compound & symmetry & system & method & remark & result \\
\hline
intermetallic Hf2ZnIn(110) & P4/mmm, no. 123 & 8.5 Å thick layer & r²SCAN & - & surface energy γ 1.56 J/m2 \\
silver chromium titanium selenide Ag2Cr2TiSe6 & P-31m, no. 162 & - & PET-OMat-S (machine-learned potential) & - & average volume per atom 21.3 A^3/atom \\
hafnium lead carbide (Hf2PbC) & P63/mmc, no. 194 & (11-20)-oriented surface, 8.3 Å thick layer & HSE & doubtful: it includes the strain energy of another functional's geometry & surface energy γ 1.99 J/m2 \\
intermetallic Pd3Au12In & P4/mmm, no. 123 & neutral vacancy on the palladium sublattice (VPd) (site 1 of 2), 32-atom supercell & r²SCAN & - & density of states N(E) averaged over approximately E_F ± 0.4 eV 0.293 states/eV per atom \\
cadmium tin selenide Cd3SnSe4 & I-42m, no. 121 & substitutional indium on the tin site (InSn), sublattice concentration 1/4 & GGA-PBEsol & - & substitutional energy -0.31 eV \\
intermetallic TaNb2W3(110) & P4/mmm, no. 123 & 4.5 Å thick layer & GGA-PBEsol & - & density of states N(E) averaged over approximately E_F ± 0.2 eV 1.258 states/eV per atom \\
intermetallic Ca2Ag3In2(001) & C2/m, no. 12 & 19.6 Å thick layer & r²SCAN & - & density of states N(E) averaged over approximately E_F ± 0.2 eV 0.504 states/eV per atom \\
ZnAu2At4(101) & I-42m, no. 121 & 5.7 Å thick layer & GGA-PBEsol & - & ionization energy 5.18 eV \\
intermetallic RhNi3(111) & Pm-3m, no. 221 & 6.2 Å thick layer & r²SCAN+rVV10 & doubtful & surface energy γ 2.29 J/m2 \\
YRu4As6P6 & R-3 & - & r²SCAN & - & enthalpy of formation -0.58 eV atom⁻¹ \\
ZrHf3S2Se6 & P3m1, no. 156 & neutral vacancy on the selenium sublattice (VSe) (site 6 of 6), 36-atom simulation cell, with respect to the elemental phases & GGA-PBEsol & doubtful: it includes the strain energy of another functional's geometry & formation energy 2.83 eV \\
intermetallic Ti6TaCo5(001) & Immm, no. 71 & 12.6 Å thick layer & GGA-PBEsol & - & workfunction 4.29 eV \\
copper manganese sulfide CuMn2S4 & Fd-3m, no. 227 & substitutional nitrogen on the sulfur site (NS), N doping level: 6.25% & GGA-PBEsol & - & density of states N(E) averaged over approximately E_F ± 0.4 eV 0.479 states/eV per atom; spin polarization near E_F -42.07 %; cell spin magnetic moment 20.46 Bohr magnetons; largest on-site spin moment 2.424 Bohr magnetons \\
cesium silver niobium sulfide Cs2AgNbS4 & P-1, no. 2 & - & DD-PBE0 & - & calculated widest DOS gap near the Fermi level E_F 4.035 eV; calculated electronic gap between occupied and empty levels 4.035 eV \\
intermetallic Zr2ZnAl & - & (010) film, ca. 8 Å thick, in the ordered crystal's own setting, outermost Al sites occupied by Mg & HSE & - & workfunction 3.28 eV \\
ScAgP2O7 & C2 & neutral O vacancy (site 3 of 4), 33-atom cell, from the pure elements & MACE-MPA-0+D3(BJ) (machine-learned potential) & - & formation energy 4.88 eV \\